First-principles data

| crystal | symmetry | method | basal-plane ρλ [10⁻¹⁶ Ω m²] | out-of-plane (c-axis) ρλ product [10⁻¹⁶ Ω m²] | ν (Hill average) | polycrystalline longitudinal elastic wave velocity v$_{l}$ [km/s] | isotropic aggregate V$_{S}$ [km/s] | Debye temperature derived from elastic moduli [K] |
|---|---|---|---|---|---|---|---|---|
| SrCa$_{2}$Au$_{3}$ | P4/mmm | PBEsol | 10.09 | 12.01 | 0.316 | 3.088 | 1.602 | 185.4 |